| Crystal | Symmetry | Theory | Calculated least direct gap by G0W0, before the exciton [eV] |
|---|---|---|---|
| BiTa₇O₁₉ | P6̄c2 | G0W0 from r2SCAN | 4.84 |